Computed values

a-Al2O3 with a surface OH coverage of 7.2 per nm², reaction B2H6 → B2H6* (in which its B-H bond parts), 1.11 nm² cell
functional: r2SCAN+rVV10
remark: one patch of a glass that a learned potential made; the slab has a lower form
B–O separation at the saddle point for the bond that forms: 1.98 Å
B–H separation at the saddle point for the bond that breaks: 1.57 Å
minimum possible magnitude of the transition state's imaginary frequency: 290 cm-1